DFT results

ferroelectric orthorhombic HfO2, Sr atom occupying a Hf lattice site adjacent to a Zr atom occupying a Hf lattice site (Sr_Hf–Zr_Hf) by r2SCAN meta-GGA (remark: the host may rearrange around Sr_Hf–Zr_Hf(+2); the host may rearrange around Sr_Hf–Zr_Hf(+1)) -> E(+1/+2) - E_VBM -0.04 eV
rhombohedral Mg4ZnSe5 (space group #160), vacancy on the Se sublattice (V_Se), site at 0 0 0.75, multiplicity 3, Wyckoff letter a by DD-RSH-CAM -> E(0/+2) - E_VBM 2.44 eV, E_CBM - E(0/+2) 1.56 eV, E(−1/0) - E_VBM 3.98 eV, E_CBM - E(−1/0) 0.02 eV
rock-salt RbH (space group Fm-3m), Sr on Rb's site by r²SCAN+rVV10 with HSE06 band edges -> E(0/+1) - E_VBM 3.77 eV, E_CBM - E(0/+1) 0.13 eV
AlN, Ca atom occupying an Al lattice site adjacent to an O atom occupying a N lattice site (Ca_Al–O_N) by HSE06 hybrid DFT (remark: at or just beyond a band edge in HSE06) -> E(−2/0) - E_VBM 5.80 eV, E_CBM - E(−2/0) -0.20 eV
Ga27As26N (space group P1), As on Ga's site, site 1a at 0.26 0.52 0.93 by HSE06 hybrid DFT (remark: further charges may be stable) -> E(+1/+2) - E_VBM 0.58 eV, E_CBM - E(+1/+2) 0.49 eV, E(0/+1) - E_VBM 0.94 eV, E_CBM - E(0/+1) 0.13 eV
Mg2Si (space group Fm-3m), interstitial Mg by r²SCAN with HSE06 band edges (remark: further charges may be stable) -> E(+1/+2) - E_VBM 0.53 eV, E_CBM - E(+1/+2) 0.04 eV, E(0/+1) - E_VBM 0.55 eV, E_CBM - E(0/+1) 0.01 eV
monoclinic Be2Si2AsP3 (space group #5), Nb atom occupying a Si lattice site (Nb_Si) by r²SCAN with HSE06 band edges -> E(0/+1) - E_VBM 0.64 eV, E_CBM - E(0/+1) 1.04 eV, E(−1/0) - E_VBM 1.46 eV, E_CBM - E(−1/0) 0.22 eV
tetragonal AgCuInGaTe4 (space group #82), N atom occupying a Te lattice site (N_Te) by HSE06 hybrid DFT -> E(−1/0) - E_VBM 0.03 eV, E_CBM - E(−1/0) 1.08 eV
monoclinic TeOF2 (space group #4), O-on-F antisite (O_F), site at 0.3 0.08 0.17, multiplicity 2, Wyckoff letter a by r²SCAN+rVV10 with HSE06 band edges -> E(−1/+1) - E_VBM 2.17 eV, E_CBM - E(−1/+1) 3.52 eV
rutile SnO2 (space group P42/mnm), N on O's site next to Zn on Sn's site by r2SCAN meta-GGA -> E(+2/+3) - E_VBM 0.70 eV, E(0/+2) - E_VBM 1.25 eV, E(−2/0) - E_VBM 1.25 eV
diamond cubic Si (space group Fd-3m), Al on Si's site next to Zn on Si's site by HSE06 hybrid DFT -> E(−1/0) - E_VBM 0.21 eV, E_CBM - E(−1/0) 0.93 eV
monoclinic Ba3Ca2Si2N6 (space group #15), interstitial H atom (H_i) by r²SCAN with HSE06 band edges (remark: further charges may be stable) -> E(−1/+1) - E_VBM 1.48 eV, E_CBM - E(−1/+1) 1.15 eV
orthorhombic GeS2, interstitial H atom (H_i) by HSE06 hybrid DFT -> E(−1/+1) - E_VBM 2.26 eV, E_CBM - E(−1/+1) 1.26 eV
La3AgSiSe7 (space group P63), Sr on Ag's site by HSE06 hybrid DFT -> E(0/+1) - E_VBM 2.31 eV, E_CBM - E(0/+1) 0.05 eV
rhombohedral MgZnSeS (space group #160), vacancy on the Zn sublattice (V_Zn) by r²SCAN with HSE06 band edges (remark: further charges may be stable) -> E(−2/−1) - E_VBM 1.53 eV, E_CBM - E(−2/−1) 1.49 eV
monoclinic ZrO2 (space group P21/c), Cl on O's site next to Ge on Zr's site by r2SCAN meta-GGA (remark: Cl_O–Ge_Zr(+5) may not be converged; the host may rearrange around Cl_O–Ge_Zr(+5)) -> E(+1/+5) - E_VBM -0.36 eV